| compound | symmetry | case | functional | density of electronic states g(E) within roughly 0.4 eV on either side of the Fermi level [states/eV per atom] |
|---|---|---|---|---|
| GaHf2C | R3m, No. 160 | - | r²SCAN | 0.302 |
| Cr4BC | P4/mbm | 2 + 2 superlattice | r²SCAN | 0.776 |
| GaAlPt2NiTi | Pmm2, No. 25 | superlattice period 1 + 1 | r²SCAN | 0.632 |
| Al3CuTiSc | P-6m2, No. 187 | superlattice period 2 + 2 | HSE | 0.434 |
| TaNbAu8Ag2 | P4/mmm | 1 + 1 superlattice | GAM | 0.528 |
| Sc8FeRuCo2 | P21212 | 2 + 2 superlattice | OFR2 | 1.039 |
| NbTaCo3Ag | R3m | - | BEEF-vdW | 1.476 |
| TaNbTe4 | P3m1 | 4 + 4 superlattice | HSE06+D3(BJ) | 0.618 |
| Zr6PtPd | Pm-3 | - | r2SCAN-L | 1.128 |
| TaYN2 | P6_3/mmc, No. 194 | - | r2SCAN+rVV10 | 0.038 |
| Al2GaInN3P | R3m, No. 160 | superlattice period 1 + 1 | GGA-PBEsol | 0.138 |
| D022 Al3Nb | I4/mmm, No. 139 | - | r²SCAN | 0.157 |
| MgCoPtSi2 | Amm2 | 2 + 2 superlattice | M11-L | 0.423 |
| ordered YSn0.5Ge0.5 | C2/m, No. 12 | superlattice period 4 + 4 | r2SCAN+D3(BJ) | 0.486 |
| Ta3Ti3Ge2 | R32 | 1 + 1 superlattice | SCAN+rVV10 | 1.155 |
| In2Ag | P6_3/mmc, No. 194 | - | HSE | 0.287 |